Calculated properties

r2SCAN meta-GGA gives BaBeTe2 (I-42d) an energy relative to competing phases of 139 meV per atom. DFT (PBEsol) predicts that NaLiHfZr3N6 (P3112) has an energy relative to competing phases of 47 meV per atom. r2SCAN meta-GGA gives PbCdTeO6 (P321) an energy relative to competing phases of -27 meV per atom. r2SCAN meta-GGA predicts that Co2IrPd5Pt2 (P4/mmm) has an energy relative to competing phases of 70 meV per atom. rev-vdW-DF2 gives TeS2 (P-3m1) (remark: with spin-orbit coupling) an energy relative to competing phases of 40 meV per atom. r2SCAN+rVV10 predicts that Cs4Rb2C32Te9 (Pmm2) has an energy relative to competing phases of 40 meV per atom and a density of states at the Fermi level of 0.11 per eV per atom. r2SCANh gives TlLa16Ir15O48 (P-1) (remark: with spin-orbit coupling) an energy relative to competing phases of 52 meV per atom. r2SCAN meta-GGA predicts that Ta6W5Sn2 (P4/mmm) has an energy relative to competing phases of 43 meV per atom and a density of states at the Fermi level of 0.71 per eV per atom. r2SCAN+rVV10 gives MnIn17Ga18As35Se (Pm) an energy relative to competing phases of 31 meV per atom. r2SCAN meta-GGA gives CsPt5PbTe2 (Cmmm) (remark: with spin-orbit coupling) an energy relative to competing phases of 84 meV per atom. r2SCAN meta-GGA predicts that Pd8H7 (Fm-3m) has an energy relative to competing phases of 45 meV per atom and a density of states at the Fermi level of 0.23 per eV per atom. r2SCAN+rVV10 gives Cs2Ba4Ag2Au21 (C2/m) an energy relative to competing phases of 41 meV per atom and a density of states at the Fermi level of 0.44 per eV per atom. DFT (PBEsol) gives Ti7S8 (Amm2) an energy relative to competing phases of 80 meV per atom and a density of states at the Fermi level of 0.15 per eV per atom. r2SCAN meta-GGA predicts that Ti3Au4C2 (P63/mmc) (remark: with spin-orbit coupling) has an energy relative to competing phases of 46 meV per atom. r2SCAN meta-GGA gives VO2 (Pbca) an energy relative to competing phases of 33 meV per atom. r2SCAN meta-GGA gives Na2DyReO6 (P21/c) (remark: with spin-orbit coupling) an energy relative to competing phases of 43 meV per atom. r2SCAN meta-GGA predicts that LaSc18Hf5N24 (I4/mmm) has an energy relative to competing phases of 44 meV per atom and an atomization energy per atom of 6.77 eV/atom. r2SCAN meta-GGA predicts that CsPt2Cd3 (P6/mmm) (remark: with spin-orbit coupling) has an energy relative to competing phases of 75 meV per atom. HSE06 hybrid DFT gives Zn10Ti19O48 (C2) an energy relative to competing phases of 103 meV per atom. r2SCAN meta-GGA predicts that HoAuO2 (P63/mmc) (remark: with spin-orbit coupling) has an energy relative to competing phases of 74 meV per atom. r2SCAN meta-GGA predicts that Si (C2/m) has an energy relative to competing phases of 104 meV per atom. r2SCAN meta-GGA gives Ni2Pd4GaSi5 (Pmc21) an energy relative to competing phases of 34 meV per atom and a density of states at the Fermi level of 0.25 per eV per atom. r2SCAN meta-GGA predicts that Mn5B2As (I4/mcm) has an energy relative to competing phases of 79 meV per atom and a density of states at the Fermi level of 0.60 per eV per atom. r2SCAN meta-GGA predicts that SrMo4Re2Se8 (P-1) (remark: with spin-orbit coupling) has an energy relative to competing phases of 32 meV per atom.